First-principles data

With r2SCAN+D3(BJ)-ATM, we obtain for Nb<sub>4</sub>InTe<sub>4</sub>Se<sub>4</sub> [F-43m] a density of states within about 0.4 eV of the Fermi level of 0.623 states/eV per atom.